GGA-PBE run on La2ScTaO7 (Cmmm), on the lattice of La2LuTaO7 (remark: doubtful) finished: hole mass (harmonic mean over directions) = 1.497 m_e
GGA-PBE run on hexagonal LiMg₂ (P6₃/mmc), +2% strain along the [0001] axis, no transverse cell relaxation (remark: doubtful) finished: density of states within about 0.2 eV of the Fermi level = 0.387 states/eV per atom
MACE-MPA-0+D3(BJ) (machine-learned potential) run on orthorhombic ordered Ge₀.₅Si₀.₅O₂ (Cmmm), under uniaxial strain of -2% in the [100] direction finished: volume = 8.6 Å³ per atom
PET-OMat-S (machine-learned potential) run on tetragonal ScInAlN₃ (P4mm) finished: volume = 11.2 Å³ per atom